| Compound | Symmetry | Functional | Calculated E_CBM − E_VBM in the gapped spin channel [eV] |
|---|---|---|---|
| K2CoI5 | I4mm | r2SCAN+U+rVV10 | 1.93 |
| Fe3S8 | R-3 | r2SCAN meta-GGA | 0.95 |
| Ba2EuReO6 | Fm-3m | r2SCAN meta-GGA | 2.99 |
| NiRhIrO6 | P-31c | r2SCAN+U | 2.33 |